Computed values

FrO<sub>6</sub>Os<sub>2</sub> (#227) | r2SCAN (remark: without LO-TO splitting) | highest optical phonon frequency at Γ: 693 cm⁻¹
trigonal thulium(III) hydride | r2SCAN (remark: has imaginary modes; without LO-TO splitting) | highest optical phonon frequency at Γ: 1445 cm⁻¹